{"formula": "Hf2TlC", "sg": "P63/mmc", "case": "Sn_Tl, 1 in 8", "xc": "PBEsol", "DOS within ~0.4 eV of EF [states/eV per atom]": 0.249}
{"formula": "CrRu2Zn", "sg": "P4/mmm", "case": "(110) surface, 6.1 Å film", "xc": "HSE06", "electron work function [eV]": 4.8}
{"formula": "Ta2Zn3Al3", "sg": "Pmmm", "case": "In_Zn (next to 4 Al, 4 Ta and 4 Zn), 1 in 12", "xc": "r2SCAN", "substitution energy [eV]": 1.1}
{"formula": "HfZrTiS6", "sg": "P3m1", "case": "Sb_S (site 6 of 6), 1 in 24", "xc": "HSE06+D3(BJ)", "remark": "doubtful: the run may have ended in a false, metastable or unconverged electronic or spin state", "calculated ε(lowest unoccupied) − ε(highest occupied) [eV]": 0.000, "M_tot per cell [μB]": 0.000, "highest spin moment of any atom [μB]": 0.000}